{"formula": "barium neodymium magnesium oxide (BaNd2MgO5)", "sg": "Immm", "xc": "r2SCAN meta-GGA", "D_calc [g/cm3]": 6.55, "decomposition energy ΔEd (compound minus competing phases) [meV atom⁻¹]": 1}